Calculated properties

Task: estimate the PET-OMat-S (machine-learned potential) result for the Sr-Zn-Al compound Sr2ZnAl3 (Cm, monoclinic).
Answer: VRH shear modulus G 26.57 GPa, VRH-averaged elastic modulus E 65.08 GPa, ν_VRH 0.225, longitudinal wave speed cL in a polycrystal 4.570 km/s, transverse wave speed cT in a polycrystalline solid 2.723 km/s and elastic Debye temperature θD 307.6 K

Task: estimate the PET-OMat-S (machine-learned potential) result for K2LiI2Br (Immm, orthorhombic).
Answer: VRH shear modulus G 5.60 GPa, VRH-averaged elastic modulus E 14.63 GPa, ν_VRH 0.305, longitudinal wave speed cL in a polycrystal 2.555 km/s, transverse wave speed cT in a polycrystalline solid 1.353 km/s and elastic Debye temperature θD 134.1 K

Task: estimate the MACE-MPA-0 (machine-learned potential) result for aluminium monoxycarbide (Al2CO) (I-42d, tetragonal).
Answer: VRH shear modulus G 84.26 GPa, VRH-averaged elastic modulus E 214.0 GPa, ΔE (vs. P-4m2 phase) 15.98 meV atom⁻¹ and ν_VRH 0.270

Task: estimate the MACE-MPA-0 (machine-learned potential) result for ordered Ti0.75Hf0.25Zn (P4/mmm, tetragonal).
Answer: VRH shear modulus G 47.98 GPa, VRH-averaged elastic modulus E 124.7 GPa, single-crystal elastic constant C11 123.9 GPa, single-crystal elastic constant C12 95.20 GPa, single-crystal elastic constant C13 93.17 GPa and single-crystal elastic constant C33 124.2 GPa

Task: estimate the MACE-MPA-0 (machine-learned potential) result for the Sc-Nb-Ru-Fe compound ScNbRuFe (F-43m, cubic).
Answer: VRH shear modulus G 80.25 GPa, VRH-averaged elastic modulus E 210.4 GPa, single-crystal elastic constant C11 321.4 GPa, single-crystal elastic constant C12 117.7 GPa, single-crystal elastic constant C44 68.37 GPa and ν_VRH 0.311

Q: What does DFT (r2SCAN) give for zinc-blende Si0.5Ge0.5?
A: The VRH shear modulus G is 64.31 GPa, the VRH-averaged elastic modulus E is 154.0 GPa, the single-crystal elastic constant C11 is 149.0 GPa, the single-crystal elastic constant C12 is 52.78 GPa and the single-crystal elastic constant C44 is 78.08 GPa.

Q: What does PET-MAD-S 1.6 (machine-learned potential) give for barium diazide (BaN6) (Fddd, orthorhombic)?
A: The VRH shear modulus G is 13.78 GPa, the VRH-averaged elastic modulus E is 36.40 GPa, the ν_VRH is 0.321, the longitudinal wave speed cL in a polycrystal is 4.153 km/s, the transverse wave speed cT in a polycrystalline solid is 2.133 km/s and the elastic Debye temperature θD is 274.8 K.

Task: estimate the DFT-PBEsol result for tetragonal LiYO2.
Answer: VRH shear modulus G 40.57 GPa, VRH-averaged elastic modulus E 108.0 GPa, single-crystal elastic constant C11 237.4 GPa, single-crystal elastic constant C12 122.7 GPa and single-crystal elastic constant C13 79.42 GPa

Q: What does PET-OMat-S (machine-learned potential) give for YTiB4 (yttrium titanium boride) (Pmma, orthorhombic) (2:2 superlattice)?
A: The VRH shear modulus G is 173.3 GPa, the VRH-averaged elastic modulus E is 395.4 GPa, the ν_VRH is 0.141, the longitudinal wave speed cL in a polycrystal is 9.270 km/s, the transverse wave speed cT in a polycrystalline solid is 5.994 km/s and the elastic Debye temperature θD is 899.2 K.

Task: estimate the MACE-MPA-0+D3(BJ) (machine-learned potential) result for YScCu2O4 (P-3m1).
Answer: VRH shear modulus G 32.41 GPa, VRH-averaged elastic modulus E 89.49 GPa, single-crystal elastic constant C11 176.3 GPa, single-crystal elastic constant C12 68.68 GPa, single-crystal elastic constant C13 93.69 GPa and single-crystal elastic constant C33 311.3 GPa

Q: What does DFT-PBEsol give for Rb3SO4F (P-43m)?
A: The VRH shear modulus G is 15.39 GPa, the VRH-averaged elastic modulus E is 39.49 GPa, the single-crystal elastic constant C11 is 48.66 GPa, the single-crystal elastic constant C12 is 21.22 GPa and the single-crystal elastic constant C44 is 16.61 GPa.

Q: What does DFT-PBEsol give for Mg4BiPN6 (Cm, monoclinic)?
A: The VRH shear modulus G is 61.96 GPa, the VRH-averaged elastic modulus E is 159.8 GPa, the ν_VRH is 0.289, the longitudinal wave speed cL in a polycrystal is 6.736 km/s and the transverse wave speed cT in a polycrystalline solid is 3.667 km/s.

Q: What does PET-OMAD-S (machine-learned potential) give for the Hf-Nb-Ru-Zn compound HfNb3Ru2Zn2 (I4mm, tetragonal)?
A: The VRH shear modulus G is 46.48 GPa, the VRH-averaged elastic modulus E is 127.0 GPa, the ω_max(Γ) of the simulation cell is 215.2 cm^-1, the ν_VRH is 0.367, the longitudinal wave speed cL in a polycrystal is 4.644 km/s and the transverse wave speed cT in a polycrystalline solid is 2.130 km/s.

Task: estimate the DFT-PBEsol result for Mg2Sc2MoWO8 (C2/m) (remark: not the ground state).
Answer: VRH shear modulus G 55.78 GPa, VRH-averaged elastic modulus E 150.7 GPa, ν_VRH 0.351, longitudinal wave speed cL in a polycrystal 6.527 km/s, transverse wave speed cT in a polycrystalline solid 3.127 km/s and elastic Debye temperature θD 465.7 K

Task: estimate the PET-MAD-S 1.6 (machine-learned potential) result for AgHg2AlS4 (silver mercury aluminum sulfide) (I-42m, tetragonal).
Answer: VRH shear modulus G 16.84 GPa, VRH-averaged elastic modulus E 46.14 GPa, single-crystal elastic constant C11 76.70 GPa, single-crystal elastic constant C12 53.91 GPa, single-crystal elastic constant C13 52.03 GPa and single-crystal elastic constant C33 65.12 GPa

Task: estimate the optPBE-vdW result for FrCdI2Cl (P4/mmm, tetragonal).
Answer: VRH shear modulus G 11.41 GPa, VRH-averaged elastic modulus E 29.42 GPa, ω_max(Γ) of the simulation cell 181.3 cm^-1, ν_VRH 0.290, longitudinal wave speed cL in a polycrystal 2.710 km/s and transverse wave speed cT in a polycrystalline solid 1.474 km/s